Simulation summary

ωB97X-D3(BJ) run on gas-phase reaction H2O + cyclo[OSiH2OSiH2OSiH2] → HOSiH2OSiH2OSiH2OH, second reactant: a molecular model of a siloxane ring of three Si; surface modeled: silica finished: entropy of the singlet transition state relative to the separated reactants at 298 K and 1 bar = -136.3 J/(mol K), ΔE_ZPE (singlet TS minus separated reactants) = 1.1 kJ/mol
r2SCAN+rVV10//rev-vdW-DF2 run on Ru(C6H6) adsorbed on Ru(10-15) (remark: the same calculation in rev-vdW-DF2 missed its lab check) finished: E_f [reference phases: Ru(s), CH₄(g), H₂(g)] = 4.60 eV
r2SCAN meta-GGA run on ZnO (space group P6_3mc) doped with 8.8×10²⁰ cm⁻³ of Si replacing 2.08% of the Zn atoms, non-SOC calculation, ordered array of neutral impurities, host at its undoped r2SCAN lattice constants (remark: the same calculation in HSE06 missed its lab check) finished: height of the Fermi level above the valence band top = 2.625 eV, optical band gap widening = 1.570 eV, m*_opt (electrons) = 0.528 m_e, unscreened free-carrier plasma energy = 2.15 eV
rev-vdW-DF2 on r2SCAN+rVV10 geometries run on one Co atom on free-standing graphene with a single C vacancy whose 3 rim atoms are replaced by N (remark: not checked against measurements; leaving the opening costs more) finished: penetration barrier through the sheet from the landing site = 1.54 eV